DFT results

## CdZnGe<sub>2</sub>N<sub>4</sub> (space group #82)
r2SCAN results
calculated direct gap E<sub>g</sub>^dir: 1.57 eV

## MnW6O12 (space group R-3)
HSE06 results
calculated direct gap E<sub>g</sub>^dir: 2.14 eV

## Ba<sub>2</sub>BiAlO<sub>6</sub> (space group #225)
HSE06 results
calculated direct gap E<sub>g</sub>^dir: 1.19 eV

## Ra<sub>2</sub>Ba<sub>2</sub>O(O<sub>2</sub>)<sub>3</sub> (space group #129)
HSE06 results
calculated direct gap E<sub>g</sub>^dir: 3.11 eV
calculated band gap in the presence of spin-orbit coupling: 3.04 eV
density: 6.85 g/cm3
energy relative to competing phases: 20 meV per atom

## Y<sub>2</sub>SeS<sub>2</sub> (space group #15)
HSE06 results
calculated direct gap E<sub>g</sub>^dir: 3.35 eV
calculated band gap in the presence of spin-orbit coupling: 3.05 eV

## La2Ta2O7Cl2 (space group P42/m)
HSE06 results
calculated direct gap E<sub>g</sub>^dir: 4.34 eV

## BaSrSiO4 (space group Pnma)
HSE06 results
calculated direct gap E<sub>g</sub>^dir: 5.05 eV
calculated band gap in the presence of spin-orbit coupling: 5.04 eV
density: 4.31 g/cm3
energy relative to competing phases: 42 meV per atom

## InGeF7 (space group P21)
HSE06 results
calculated direct gap E<sub>g</sub>^dir: 5.75 eV
calculated band gap in the presence of spin-orbit coupling: 5.75 eV

## monoclinic BaSi<sub>2</sub>O<sub>5</sub>
HSE06 results
calculated direct gap E<sub>g</sub>^dir: 6.57 eV

## AuAlF<sub>8</sub> (space group #2)
HSE06 results
calculated direct gap E<sub>g</sub>^dir: 3.65 eV

## Ca<sub>2</sub>YAgAsBr<sub>5</sub> (space group #166)
HSE06 results
calculated direct gap E<sub>g</sub>^dir: 2.56 eV
calculated band gap in the presence of spin-orbit coupling: 2.28 eV

## Zn<sub>2</sub>Al<sub>2</sub>Te<sub>5</sub> (space group #4)
HSEsol results
calculated direct gap E<sub>g</sub>^dir: 2.50 eV
density: 5.14 g/cm3
energy relative to competing phases: 12 meV per atom

## AgBeAlTe<sub>3</sub> (space group #4)
HSE06 results
calculated direct gap E<sub>g</sub>^dir: 2.76 eV

## CaGe2S2 (space group P-3m1)
HSE06 results
calculated direct gap E<sub>g</sub>^dir: 0.29 eV
calculated band gap in the presence of spin-orbit coupling: 0.21 eV

## Cs<sub>2</sub>Mo<sub>3</sub>Re<sub>3</sub>Sb<sub>3</sub>Se<sub>3</sub> (space group #174)
HSE06 results
calculated direct gap E<sub>g</sub>^dir: 0.91 eV

## BaAg2O4 (space group I41/a)
HSE06 results
calculated direct gap E<sub>g</sub>^dir: 2.51 eV
calculated band gap in the presence of spin-orbit coupling: 2.47 eV